| compound | space group | system | theory | work function [eV] | measured |
|---|---|---|---|---|---|
| α-hafnium metal | - | (21-30)-oriented surface | r2SCAN | 3.39 | Hf (P63/mmc): work function 3.53 eV (thermionic) |
| RhTaSi | Pnma | (112)-oriented surface | r²SCAN+rVV10 | 4.74 | - |
| SmNi2Sn2 | P4/nmm | (201) surface, no spin | r2SCAN | 3.91 | - |
| AuCu3-type Pd3Y | - | (110)-oriented surface | PBEsol | 4.16 | - |
| TaZr3N2 | Cmcm | (101)-oriented surface | r2SCAN | 3.86 | - |
| Au4LaGe2 | Cmmm | (130)-oriented surface | r2SCAN | 4.40 | - |
| AlCu2La2 | Immm | (011)-oriented surface | r²SCAN+rVV10 | 2.58 | - |
| Cu3MgFe2O8 | R-3m | (10-14) surface | r²SCAN+U+rVV10 | 5.55 | - |
| Nb4Ge2C | Fd-3m | (100) surface | r2SCAN | 3.22 | - |
| ZnAu6Mg3 | P2_1/m | (10-2)-oriented surface | r2SCAN | 4.31 | - |
| CoPd8 | I4/mmm | (301) surface | r2SCAN | 5.08 | - |
| Nb2SmN4 | Cmcm | (130)-oriented surface | r2SCAN | 2.59 | - |